## a-Ta3N5, reaction Ta-N + H2 → Ta-H + H-N of one molecule with one Ta-N bond, at one 2.2 Å bond picked for a low transition state, with the attacked Ta bonded to 6 N, and the leaving N to 4 Ta at angles of 96°, 98° and 160° to the bond, with the molecule beside it, before it reacts
r2SCAN+rVV10 results
remark: a learned potential made the glass
net Bader charge of the tantalum atom under attack: 2.57 e
QTAIM charge of the leaving N atom: -1.54 e
Bader effective charge of the attacking H atom from the molecule: 0.11 e
q_Bader(transferred H): -0.16 e